Relaxed structures from a DFT study of an adlayer of atomic F on Rh(100)

They can include metastable forms and reference structures, such as a clean host or a free molecule. Learned potentials proposed many of the starting structures, and made any amorphous part.

A slab (F21Rh80), relaxed in rev-vdW-DF2 with the first 48 atoms held:
101
Lattice="10.7803 0 0 0 10.7803 0 0 0 22.5" pbc="T T F"
Rh 0 0 6
Rh 2.695 0 6
Rh 5.39 0 6
Rh 8.085 0 6
Rh 0 2.695 6
Rh 2.695 2.695 6
Rh 5.39 2.695 6
Rh 8.085 2.695 6
Rh 0 5.39 6
Rh 2.695 5.39 6
Rh 5.39 5.39 6
Rh 8.085 5.39 6
Rh 0 8.085 6
Rh 2.695 8.085 6
Rh 5.39 8.085 6
Rh 8.085 8.085 6
Rh 1.347 1.347 7.906
Rh 4.043 1.347 7.906
Rh 6.738 1.347 7.906
Rh 9.433 1.347 7.906
Rh 1.347 4.043 7.906
Rh 4.043 4.043 7.906
Rh 6.738 4.043 7.906
Rh 9.433 4.043 7.906
Rh 1.347 6.738 7.906
Rh 4.043 6.738 7.906
Rh 6.738 6.738 7.906
Rh 9.433 6.738 7.906
Rh 1.347 9.433 7.906
Rh 4.043 9.433 7.906
Rh 6.738 9.433 7.906
Rh 9.433 9.433 7.906
Rh 0 0 9.811
Rh 2.695 0 9.811
Rh 5.39 0 9.811
Rh 8.085 0 9.811
Rh 0 2.695 9.811
Rh 2.695 2.695 9.811
Rh 5.39 2.695 9.811
Rh 8.085 2.695 9.811
Rh 0 5.39 9.811
Rh 2.695 5.39 9.811
Rh 5.39 5.39 9.811
Rh 8.085 5.39 9.811
Rh 0 8.085 9.811
Rh 2.695 8.085 9.811
Rh 5.39 8.085 9.811
Rh 8.085 8.085 9.811
Rh 1.347 1.35 11.693
Rh 4.043 1.35 11.693
Rh 1.326 4.043 11.728
Rh 4.064 4.043 11.728
Rh 1.347 6.736 11.693
Rh 4.043 6.736 11.693
Rh 1.356 9.433 11.682
Rh 4.034 9.433 11.682
Rh 6.718 1.338 11.761
Rh 9.453 1.338 11.761
Rh 6.726 4.043 11.841
Rh 9.444 4.043 11.841
Rh 6.718 6.747 11.761
Rh 9.453 6.747 11.761
Rh 6.693 9.433 11.758
Rh 9.477 9.433 11.758
Rh 2.695 0.001 13.52
Rh 2.695 2.707 13.539
Rh 2.695 5.378 13.539
Rh 2.695 8.084 13.52
Rh 8.085 8.129 13.532
Rh 8.085 10.736 13.532
Rh 8.085 2.583 13.627
Rh 8.085 5.502 13.627
Rh 0.092 2.67 13.696
Rh 5.298 2.67 13.696
Rh 0.092 5.415 13.696
Rh 5.298 5.415 13.696
Rh 0.102 8.092 13.673
Rh 5.288 8.092 13.673
Rh 0.102 10.774 13.673
Rh 5.288 10.774 13.673
F 8.085 4.043 14.969
F 0.759 1.307 15.071
F 4.631 1.307 15.07
F 6.768 2.206 15.088
F 9.402 2.206 15.088
F 0.401 4.043 15.149
F 4.989 4.043 15.149
F 6.768 5.88 15.088
F 9.402 5.879 15.088
F 0.759 6.778 15.071
F 4.631 6.778 15.07
F 6.844 8.221 15.068
F 9.326 8.221 15.068
F 0.657 9.433 15.086
F 4.733 9.433 15.085
F 6.844 10.644 15.068
F 9.326 10.644 15.068
F 2.695 2.793 15.407
F 2.695 5.292 15.407
F 2.695 8.141 15.391
F 2.695 10.725 15.391

A slab (F21Rh80), relaxed in rev-vdW-DF2 with the first 48 atoms held:
101
Lattice="10.7803 0 0 0 10.7803 0 0 0 22.5" pbc="T T F"
Rh 0 0 6
Rh 2.695 0 6
Rh 5.39 0 6
Rh 8.085 0 6
Rh 0 2.695 6
Rh 2.695 2.695 6
Rh 5.39 2.695 6
Rh 8.085 2.695 6
Rh 0 5.39 6
Rh 2.695 5.39 6
Rh 5.39 5.39 6
Rh 8.085 5.39 6
Rh 0 8.085 6
Rh 2.695 8.085 6
Rh 5.39 8.085 6
Rh 8.085 8.085 6
Rh 1.347 1.347 7.906
Rh 4.043 1.347 7.906
Rh 6.738 1.347 7.906
Rh 9.433 1.347 7.906
Rh 1.347 4.043 7.906
Rh 4.043 4.043 7.906
Rh 6.738 4.043 7.906
Rh 9.433 4.043 7.906
Rh 1.347 6.738 7.906
Rh 4.043 6.738 7.906
Rh 6.738 6.738 7.906
Rh 9.433 6.738 7.906
Rh 1.347 9.433 7.906
Rh 4.043 9.433 7.906
Rh 6.738 9.433 7.906
Rh 9.433 9.433 7.906
Rh 0 0 9.811
Rh 2.695 0 9.811
Rh 5.39 0 9.811
Rh 8.085 0 9.811
Rh 0 2.695 9.811
Rh 2.695 2.695 9.811
Rh 5.39 2.695 9.811
Rh 8.085 2.695 9.811
Rh 0 5.39 9.811
Rh 2.695 5.39 9.811
Rh 5.39 5.39 9.811
Rh 8.085 5.39 9.811
Rh 0 8.085 9.811
Rh 2.695 8.085 9.811
Rh 5.39 8.085 9.811
Rh 8.085 8.085 9.811
Rh 4.045 4.042 11.693
Rh 6.738 4.02 11.728
Rh 9.431 4.042 11.693
Rh 1.348 4.051 11.682
Rh 1.347 6.729 11.682
Rh 4.045 6.738 11.693
Rh 9.431 6.738 11.693
Rh 6.738 6.759 11.728
Rh 1.348 1.392 11.759
Rh 4.033 1.367 11.761
Rh 6.737 1.358 11.84
Rh 9.443 1.367 11.761
Rh 1.347 9.388 11.758
Rh 4.032 9.412 11.761
Rh 6.738 9.421 11.841
Rh 9.443 9.412 11.762
Rh 0.044 -0.001 13.531
Rh 2.652 -0.001 13.531
Rh 2.696 5.39 13.52
Rh 5.403 5.39 13.54
Rh 8.073 5.39 13.539
Rh 10.779 5.39 13.52
Rh 5.279 10.778 13.626
Rh 8.197 10.779 13.627
Rh 0.006 2.797 13.672
Rh 2.688 2.797 13.672
Rh 5.366 2.787 13.697
Rh 8.109 2.787 13.696
Rh 0.006 7.983 13.672
Rh 2.688 7.983 13.673
Rh 5.366 7.992 13.696
Rh 8.108 7.992 13.696
F 6.738 0.002 14.968
F 0.137 1.241 15.067
F 2.558 1.241 15.067
F 4.899 1.316 15.086
F 8.576 1.316 15.086
F 1.347 3.353 15.085
F 4.001 3.453 15.071
F 9.472 3.453 15.07
F 4.002 7.326 15.07
F 9.473 7.325 15.069
F 1.347 7.428 15.086
F 0.135 9.538 15.068
F 2.559 9.539 15.068
F 4.902 9.462 15.088
F 8.573 9.461 15.088
F 6.738 3.093 15.151
F 6.738 7.683 15.151
F 0.054 5.39 15.392
F 2.639 5.39 15.392
F 5.486 5.39 15.408
F 7.987 5.39 15.407

A slab (F21Rh80), relaxed in rev-vdW-DF2 with the first 48 atoms held:
101
Lattice="10.7803 0 0 0 10.7803 0 0 0 22.5" pbc="T T F"
Rh 0 0 6
Rh 2.695 0 6
Rh 5.39 0 6
Rh 8.085 0 6
Rh 0 2.695 6
Rh 2.695 2.695 6
Rh 5.39 2.695 6
Rh 8.085 2.695 6
Rh 0 5.39 6
Rh 2.695 5.39 6
Rh 5.39 5.39 6
Rh 8.085 5.39 6
Rh 0 8.085 6
Rh 2.695 8.085 6
Rh 5.39 8.085 6
Rh 8.085 8.085 6
Rh 1.347 1.347 7.906
Rh 4.043 1.347 7.906
Rh 6.738 1.347 7.906
Rh 9.433 1.347 7.906
Rh 1.347 4.043 7.906
Rh 4.043 4.043 7.906
Rh 6.738 4.043 7.906
Rh 9.433 4.043 7.906
Rh 1.347 6.738 7.906
Rh 4.043 6.738 7.906
Rh 6.738 6.738 7.906
Rh 9.433 6.738 7.906
Rh 1.347 9.433 7.906
Rh 4.043 9.433 7.906
Rh 6.738 9.433 7.906
Rh 9.433 9.433 7.906
Rh 0 0 9.811
Rh 2.695 0 9.811
Rh 5.39 0 9.811
Rh 8.085 0 9.811
Rh 0 2.695 9.811
Rh 2.695 2.695 9.811
Rh 5.39 2.695 9.811
Rh 8.085 2.695 9.811
Rh 0 5.39 9.811
Rh 2.695 5.39 9.811
Rh 5.39 5.39 9.811
Rh 8.085 5.39 9.811
Rh 0 8.085 9.811
Rh 2.695 8.085 9.811
Rh 5.39 8.085 9.811
Rh 8.085 8.085 9.811
Rh 9.436 1.344 11.69
Rh 6.736 1.358 11.7
Rh 6.714 4.043 11.701
Rh 9.423 4.043 11.67
Rh 6.736 6.727 11.7
Rh 9.436 6.741 11.69
Rh 1.329 9.433 11.747
Rh 6.745 9.433 11.696
Rh 9.43 9.433 11.684
Rh 1.333 1.335 11.768
Rh 4.056 1.369 11.813
Rh 1.349 4.043 11.781
Rh 1.333 6.75 11.768
Rh 4.056 6.716 11.813
Rh 4.091 9.433 11.764
Rh 4.014 4.042 11.875
Rh 8.092 0.012 13.522
Rh 8.114 2.707 13.523
Rh 8.114 5.379 13.523
Rh 2.723 8.116 13.526
Rh 8.092 8.074 13.522
Rh 2.723 10.75 13.526
Rh 10.699 2.704 13.6
Rh 10.699 5.381 13.601
Rh 5.494 0.003 13.687
Rh 5.492 2.703 13.666
Rh 5.491 5.381 13.666
Rh 5.495 8.082 13.687
Rh 10.677 8.087 13.663
Rh 10.677 10.779 13.663
Rh 2.543 2.505 13.787
Rh 2.543 5.582 13.788
F 2.109 4.044 14.947
F 1.435 8.317 15
F 1.435 10.549 15.001
F 6.102 1.349 15.072
F 10.289 1.386 15.072
F 4.095 2.666 15.077
F 6.129 4.043 15.074
F 10.502 4.042 15.101
F 4.095 5.419 15.077
F 6.102 6.735 15.072
F 10.289 6.699 15.072
F 3.952 8.103 15.094
F 6.068 9.432 15.088
F 10.068 9.432 15.059
F 3.952 10.762 15.094
F 8.134 0.052 15.391
F 8.237 2.732 15.387
F 8.238 5.352 15.387
F 8.134 8.032 15.391
F 1.891 1.897 15.491
F 1.891 6.19 15.492

A slab (F22Rh80), relaxed in rev-vdW-DF2 with the first 48 atoms held:
102
Lattice="10.7803 0 0 0 10.7803 0 0 0 22.5" pbc="T T F"
Rh 0 0 6
Rh 2.695 0 6
Rh 5.39 0 6
Rh 8.085 0 6
Rh 0 2.695 6
Rh 2.695 2.695 6
Rh 5.39 2.695 6
Rh 8.085 2.695 6
Rh 0 5.39 6
Rh 2.695 5.39 6
Rh 5.39 5.39 6
Rh 8.085 5.39 6
Rh 0 8.085 6
Rh 2.695 8.085 6
Rh 5.39 8.085 6
Rh 8.085 8.085 6
Rh 1.347 1.347 7.906
Rh 4.043 1.347 7.906
Rh 6.738 1.347 7.906
Rh 9.433 1.347 7.906
Rh 1.347 4.043 7.906
Rh 4.043 4.043 7.906
Rh 6.738 4.043 7.906
Rh 9.433 4.043 7.906
Rh 1.347 6.738 7.906
Rh 4.043 6.738 7.906
Rh 6.738 6.738 7.906
Rh 9.433 6.738 7.906
Rh 1.347 9.433 7.906
Rh 4.043 9.433 7.906
Rh 6.738 9.433 7.906
Rh 9.433 9.433 7.906
Rh 0 0 9.811
Rh 2.695 0 9.811
Rh 5.39 0 9.811
Rh 8.085 0 9.811
Rh 0 2.695 9.811
Rh 2.695 2.695 9.811
Rh 5.39 2.695 9.811
Rh 8.085 2.695 9.811
Rh 0 5.39 9.811
Rh 2.695 5.39 9.811
Rh 5.39 5.39 9.811
Rh 8.085 5.39 9.811
Rh 0 8.085 9.811
Rh 2.695 8.085 9.811
Rh 5.39 8.085 9.811
Rh 8.085 8.085 9.811
Rh 6.749 1.347 11.668
Rh 9.437 1.348 11.678
Rh 9.43 4.027 11.691
Rh 6.74 4.052 11.685
Rh 6.737 6.738 11.687
Rh 9.441 6.738 11.727
Rh 6.739 9.423 11.685
Rh 9.43 9.448 11.691
Rh 1.385 1.347 11.841
Rh 4.048 1.348 11.779
Rh 1.342 4.01 11.784
Rh 4.053 4.062 11.775
Rh 1.293 6.738 11.782
Rh 4.03 6.738 11.806
Rh 4.053 9.413 11.775
Rh 1.341 9.465 11.784
Rh 8.048 0.006 13.528
Rh 8.048 2.69 13.53
Rh 8.086 5.389 13.531
Rh 8.086 8.087 13.531
Rh 5.477 0.001 13.582
Rh 10.692 0.037 13.598
Rh 5.477 2.694 13.582
Rh 10.693 2.658 13.597
Rh 2.637 5.338 13.607
Rh 2.637 8.137 13.606
Rh 10.667 5.341 13.678
Rh 5.516 5.386 13.65
Rh 5.516 8.089 13.65
Rh 10.667 8.134 13.679
Rh 2.893 2.865 13.829
Rh 2.892 10.611 13.828
F 2.107 6.738 14.922
F 1.267 0.181 15.016
F 3.37 1.347 14.975
F 9.926 1.348 15.001
F 1.267 2.514 15.016
F 9.913 3.935 14.996
F 4.069 5.543 14.999
F 6.131 6.737 15.046
F 4.069 7.933 14.999
F 9.913 9.54 14.997
F 5.688 1.347 15.073
F 5.893 3.985 15.07
F 1.285 4.777 15.063
F 10.3 6.737 15.099
F 1.286 8.698 15.063
F 5.893 9.489 15.07
F 7.856 0.063 15.388
F 7.855 2.632 15.389
F 8.073 5.392 15.403
F 8.074 8.081 15.403
F 3.421 3.476 15.568
F 3.42 9.999 15.568

A slab (F22Rh80), relaxed in rev-vdW-DF2 with the first 48 atoms held:
102
Lattice="10.7803 0 0 0 10.7803 0 0 0 22.5" pbc="T T F"
Rh 0 0 6
Rh 2.695 0 6
Rh 5.39 0 6
Rh 8.085 0 6
Rh 0 2.695 6
Rh 2.695 2.695 6
Rh 5.39 2.695 6
Rh 8.085 2.695 6
Rh 0 5.39 6
Rh 2.695 5.39 6
Rh 5.39 5.39 6
Rh 8.085 5.39 6
Rh 0 8.085 6
Rh 2.695 8.085 6
Rh 5.39 8.085 6
Rh 8.085 8.085 6
Rh 1.347 1.347 7.906
Rh 4.043 1.347 7.906
Rh 6.738 1.347 7.906
Rh 9.433 1.347 7.906
Rh 1.347 4.043 7.906
Rh 4.043 4.043 7.906
Rh 6.738 4.043 7.906
Rh 9.433 4.043 7.906
Rh 1.347 6.738 7.906
Rh 4.043 6.738 7.906
Rh 6.738 6.738 7.906
Rh 9.433 6.738 7.906
Rh 1.347 9.433 7.906
Rh 4.043 9.433 7.906
Rh 6.738 9.433 7.906
Rh 9.433 9.433 7.906
Rh 0 0 9.811
Rh 2.695 0 9.811
Rh 5.39 0 9.811
Rh 8.085 0 9.811
Rh 0 2.695 9.811
Rh 2.695 2.695 9.811
Rh 5.39 2.695 9.811
Rh 8.085 2.695 9.811
Rh 0 5.39 9.811
Rh 2.695 5.39 9.811
Rh 5.39 5.39 9.811
Rh 8.085 5.39 9.811
Rh 0 8.085 9.811
Rh 2.695 8.085 9.811
Rh 5.39 8.085 9.811
Rh 8.085 8.085 9.811
Rh 1.339 1.358 11.726
Rh 6.735 1.365 11.723
Rh 9.426 1.377 11.688
Rh 1.351 4.025 11.723
Rh 6.746 4.032 11.726
Rh 9.44 4.013 11.688
Rh 6.746 6.749 11.726
Rh 1.351 6.755 11.723
Rh 9.44 6.767 11.688
Rh 1.339 9.422 11.726
Rh 6.734 9.415 11.723
Rh 9.425 9.403 11.688
Rh 4.032 1.35 11.828
Rh 4.054 4.04 11.828
Rh 4.054 6.74 11.828
Rh 4.032 9.43 11.828
Rh 10.713 -0.001 13.437
Rh 8.152 5.39 13.437
Rh 8.112 0 13.471
Rh 10.754 5.39 13.471
Rh 2.565 0 13.659
Rh 5.464 0 13.658
Rh 8.162 2.617 13.734
Rh 2.607 2.705 13.671
Rh 5.478 2.686 13.671
Rh 10.704 2.773 13.734
Rh 2.621 5.39 13.658
Rh 5.52 5.39 13.658
Rh 10.703 8.007 13.734
Rh 2.607 8.076 13.671
Rh 5.478 8.095 13.671
Rh 8.162 8.163 13.734
F 10.397 1.147 14.976
F 8.47 4.243 14.977
F 8.469 6.537 14.977
F 10.396 9.633 14.977
F 4.004 0 15.061
F 6.035 1.32 15.078
F 1.972 1.356 15.073
F 4.043 2.695 15.093
F 6.114 4.035 15.073
F 2.05 4.07 15.078
F 4.082 5.39 15.061
F 2.05 6.71 15.078
F 6.114 6.746 15.073
F 4.043 8.085 15.093
F 1.972 9.425 15.073
F 6.035 9.46 15.078
F 8.168 0 15.324
F 10.698 5.39 15.324
F 8.187 2.139 15.562
F 10.679 3.251 15.562
F 10.679 7.529 15.562
F 8.186 8.641 15.562

A slab (F22Rh80), relaxed in rev-vdW-DF2 with the first 48 atoms held:
102
Lattice="10.7803 0 0 0 10.7803 0 0 0 22.5" pbc="T T F"
Rh 0 0 6
Rh 2.695 0 6
Rh 5.39 0 6
Rh 8.085 0 6
Rh 0 2.695 6
Rh 2.695 2.695 6
Rh 5.39 2.695 6
Rh 8.085 2.695 6
Rh 0 5.39 6
Rh 2.695 5.39 6
Rh 5.39 5.39 6
Rh 8.085 5.39 6
Rh 0 8.085 6
Rh 2.695 8.085 6
Rh 5.39 8.085 6
Rh 8.085 8.085 6
Rh 1.347 1.347 7.906
Rh 4.043 1.347 7.906
Rh 6.738 1.347 7.906
Rh 9.433 1.347 7.906
Rh 1.347 4.043 7.906
Rh 4.043 4.043 7.906
Rh 6.738 4.043 7.906
Rh 9.433 4.043 7.906
Rh 1.347 6.738 7.906
Rh 4.043 6.738 7.906
Rh 6.738 6.738 7.906
Rh 9.433 6.738 7.906
Rh 1.347 9.433 7.906
Rh 4.043 9.433 7.906
Rh 6.738 9.433 7.906
Rh 9.433 9.433 7.906
Rh 0 0 9.811
Rh 2.695 0 9.811
Rh 5.39 0 9.811
Rh 8.085 0 9.811
Rh 0 2.695 9.811
Rh 2.695 2.695 9.811
Rh 5.39 2.695 9.811
Rh 8.085 2.695 9.811
Rh 0 5.39 9.811
Rh 2.695 5.39 9.811
Rh 5.39 5.39 9.811
Rh 8.085 5.39 9.811
Rh 0 8.085 9.811
Rh 2.695 8.085 9.811
Rh 5.39 8.085 9.811
Rh 8.085 8.085 9.811
Rh 9.402 4.045 11.614
Rh 1.331 1.335 11.734
Rh 6.749 1.339 11.718
Rh 9.443 1.327 11.696
Rh 1.34 4.035 11.691
Rh 6.713 4.054 11.675
Rh 1.354 6.731 11.728
Rh 6.763 6.764 11.716
Rh 9.465 6.757 11.699
Rh 6.751 9.436 11.736
Rh 9.451 9.434 11.734
Rh 4.045 1.36 11.818
Rh 4.032 4.054 11.801
Rh 4.066 6.74 11.806
Rh 1.339 9.415 11.78
Rh 4.046 9.443 11.858
Rh 10.697 2.723 13.486
Rh 8.094 2.755 13.489
Rh 10.709 5.282 13.501
Rh 8.115 5.364 13.489
Rh 8.061 0.109 13.607
Rh 2.59 2.724 13.623
Rh 5.46 2.747 13.647
Rh 2.62 5.392 13.627
Rh 5.487 5.386 13.648
Rh 8.177 8.026 13.605
Rh 5.52 0.04 13.701
Rh 2.563 0.063 13.696
Rh 2.677 8.023 13.668
Rh 5.532 8.084 13.677
Rh 0.02 8.02 13.787
Rh 10.772 10.584 13.907
F 9.203 9.626 14.812
F 10.159 1.524 14.915
F 3.996 2.781 15.05
F 1.968 4.079 15.044
F 10.253 6.421 14.992
F 2.257 9.388 15.037
F 4.053 0.067 15.055
F 1.948 1.478 15.075
F 5.953 1.472 15.09
F 10.431 3.981 15.055
F 6.075 4.064 15.076
F 4.039 5.386 15.057
F 1.976 6.666 15.077
F 6.099 6.684 15.052
F 4.118 8.002 15.099
F 6.184 9.44 15.073
F 8.174 2.877 15.348
F 7.92 0.53 15.45
F 8.18 5.27 15.352
F 8.143 7.696 15.462
F 0.288 8.339 15.642
F 0.477 10.571 15.761

A slab (F22Rh80), relaxed in rev-vdW-DF2 with the first 48 atoms held:
102
Lattice="10.7803 0 0 0 10.7803 0 0 0 22.5" pbc="T T F"
Rh 0 0 6
Rh 2.695 0 6
Rh 5.39 0 6
Rh 8.085 0 6
Rh 0 2.695 6
Rh 2.695 2.695 6
Rh 5.39 2.695 6
Rh 8.085 2.695 6
Rh 0 5.39 6
Rh 2.695 5.39 6
Rh 5.39 5.39 6
Rh 8.085 5.39 6
Rh 0 8.085 6
Rh 2.695 8.085 6
Rh 5.39 8.085 6
Rh 8.085 8.085 6
Rh 1.347 1.347 7.906
Rh 4.043 1.347 7.906
Rh 6.738 1.347 7.906
Rh 9.433 1.347 7.906
Rh 1.347 4.043 7.906
Rh 4.043 4.043 7.906
Rh 6.738 4.043 7.906
Rh 9.433 4.043 7.906
Rh 1.347 6.738 7.906
Rh 4.043 6.738 7.906
Rh 6.738 6.738 7.906
Rh 9.433 6.738 7.906
Rh 1.347 9.433 7.906
Rh 4.043 9.433 7.906
Rh 6.738 9.433 7.906
Rh 9.433 9.433 7.906
Rh 0 0 9.811
Rh 2.695 0 9.811
Rh 5.39 0 9.811
Rh 8.085 0 9.811
Rh 0 2.695 9.811
Rh 2.695 2.695 9.811
Rh 5.39 2.695 9.811
Rh 8.085 2.695 9.811
Rh 0 5.39 9.811
Rh 2.695 5.39 9.811
Rh 5.39 5.39 9.811
Rh 8.085 5.39 9.811
Rh 0 8.085 9.811
Rh 2.695 8.085 9.811
Rh 5.39 8.085 9.811
Rh 8.085 8.085 9.811
Rh 9.431 1.338 11.685
Rh 6.741 1.363 11.691
Rh 6.734 4.043 11.678
Rh 9.42 4.043 11.668
Rh 6.741 6.722 11.691
Rh 9.431 6.747 11.685
Rh 6.729 9.433 11.727
Rh 9.433 9.433 11.687
Rh 1.338 1.327 11.776
Rh 4.049 1.38 11.784
Rh 1.342 4.043 11.778
Rh 4.005 4.043 11.841
Rh 4.049 6.706 11.784
Rh 1.338 6.758 11.775
Rh 1.36 9.432 11.806
Rh 4.097 9.433 11.782
Rh 8.085 0.002 13.532
Rh 8.124 2.701 13.531
Rh 8.124 5.384 13.53
Rh 8.084 8.083 13.531
Rh 2.754 0.05 13.607
Rh 10.654 0.004 13.65
Rh 5.478 2.732 13.597
Rh 10.693 2.697 13.583
Rh 5.478 5.354 13.597
Rh 10.693 5.388 13.583
Rh 2.754 8.034 13.608
Rh 5.503 0.049 13.679
Rh 5.503 8.036 13.679
Rh 10.654 8.081 13.65
Rh 2.5 2.523 13.826
Rh 2.502 5.56 13.822
F 3.284 9.432 14.925
F 6.258 1.455 14.996
F 4.122 2.876 15.016
F 2.019 4.042 14.966
F 6.244 4.042 15.001
F 4.122 5.208 15.016
F 6.258 6.63 14.997
F 1.321 8.239 14.999
F 10.04 9.433 15.045
F 1.322 10.629 14.998
F 4.107 0.612 15.064
F 10.276 1.404 15.07
F 10.483 4.042 15.075
F 10.276 6.681 15.07
F 4.106 7.471 15.064
F 5.871 9.432 15.1
F 8.315 2.759 15.39
F 8.314 5.327 15.39
F 8.097 8.088 15.402
F 8.096 10.776 15.403
F 1.967 1.916 15.566
F 1.967 6.17 15.562
